Simulation summary

crystal; symmetry; system; method; result
CaF2La2S3; P4/nmm; -; r²SCAN; formation energy -3.18 eV/atom
K2Ni3S2 (0001) surface; R-3m; spin polarisation off; PBE; work function 1.87 eV
OsRh6Ir4; C2/m; -; r²SCAN; volume 13.9 Å³/atom
Ge3Si2Te5; Cm; -; r2SCAN+D4; "exfoliation energy 21.5 meV/Å²; exfoliation energy without the dispersion term 10.5 meV/Å²"